Computed values

When HCOOH on the dmpd-covered Ru(10-15) surface (1.2 dmpd nm⁻²) (1.69 nm² cell, dmpd: 2,4-dimethylpentadienyl) is calculated with optB88-vdW//rev-vdW-DF2 (remark: the same calculation in rev-vdW-DF2 missed its lab check on clean surfaces), the adsorption energy (negative if bound) is -1.32 eV.

We ran rev-vdW-DF2 on MoSi2 deposition via Mo(PF3)6(g) + Si2H6(g) → MoSi2(s) + 6 PF3(g) + 3 H2(g) (remark: this method missed its lab check, putting depositions too far uphill) and found that its reaction free energy with each gas at 1 bar (200 °C) is -4.27 eV, its reaction free energy with each gas at 1 bar (300 °C) is -5.28 eV and its reaction free energy with each gas at 1 bar (400 °C) is -6.28 eV.

We ran HSE06 on r²SCAN geometries on an In atom (bonded to 6 O at 2.04 to 2.44 Å) in amorphous In-Ga-Zn oxide (In:Ga:Zn = 2:3:1) (defect-free, quenched sample 8) (remark: such values missed their lab check, which had only other elements; a learned potential made the glass) and found that its quadrupole coupling C_Q of ¹¹⁵In is -134 MHz.

We ran DFT-r2SCAN on C-site Si impurity at the 30-degree Shockley partial dislocation in cubic carbon in Fd-3m (Burgers vector 1/6⟨112⟩, line along ⟨110⟩, glide plane (111), core structure: glide set, with its core atoms paired along the line, one defect per 10.1 Å of line) (remark: this method missed its lab check in Si) and found that its binding energy to the dislocation (positive if they attract, charge 0) is 1.75 eV.